Calculated properties

Q: What does r2SCAN+U give for SrLaFeO4 (P4/mmm)?
A: The volume is 13.9 Å³ per atom.

Task: estimate the DFT (PBE) result for LiFe2Ga4 (I4/mmm).
Answer: formation energy -0.20 eV per atom

Q: What does DFT (PBEsol) give for Na9Ba4O (R3)?
A: The density is 2.19 g/cm³ and the states at Fermi level is 0.69 per eV per atom.

Q: What does r2SCAN meta-GGA give for Ti2Ta5B4N5 (P-6m2)?
A: The volume is 9.8 Å³ per atom.

Task: estimate the r2SCAN meta-GGA result for NbVB4 (P6/mmm).
Answer: net magnetic moment 0.00 μB per atom

Q: What does r2SCAN+rVV10 give for Li3B2Cl9 (P-1)?
A: The volume is 21.5 Å³ per atom.

Q: What does a learned potential, which relaxed it where DFT didn't give for CoBC2N2 (P-4m2)?
A: The volume, as a learned potential alone relaxes it is 7.85 Å³ per atom, the formation energy, as a learned potential alone relaxes it is 0.037 eV per atom and the energy above rivals, as a learned potential alone relaxes it is 488 meV per atom.

Task: estimate the r2SCAN+rVV10 result for GdNiZnGa2Al (Cmcm).
Answer: formation energy -0.54 eV per atom